Computed values

Compound, Symmetry, Theory, Result, measured
SrBiPuO6, "P-31c, no. 163", DFT-HSE06, calculated band gap 2.87 eV, -
LiTl2Cr3F12, C2, r2SCAN+U, formation energy -2.84 eV per atom, -
Ta2O5, "Cm, no. 8", DFT-r2SCAN, cohesive energy with spin-orbit coupling 7.21 eV/atom, "Ta2O5 (phase not stated): cohesive energy = 7.16 eV per atom (atomization enthalpy at 298 K, from measured heats, thermochemical cycle)"
MgCo3O6, "C2, no. 5", r2SCAN+U, formation energy -1.48 eV per atom, -
Na2SnO3, "C2/c, no. 15", DFT-r2SCAN, elastic constant (C11) 222 GPa; elastic constant (C12) 68.5 GPa; elastic constant (C13) 32.0 GPa; elastic constant (C22) 220 GPa; elastic constant (C23) 32.7 GPa; elastic constant (C33) 159 GPa, -
Hf4NS5, C2/m, DFT-r2SCAN, states at Fermi level with spin-orbit coupling 0.22 per eV per atom; cohesive energy with spin-orbit coupling 6.08 eV/atom, -
TiPtAu, "P4/nmm, no. 129", DFT-r2SCAN, formation energy -0.78 eV per atom, -
AuCrSnS3, "Cmcm, no. 63", DFT-r2SCAN, distance to the next valence band of its spin 0.00 eV, -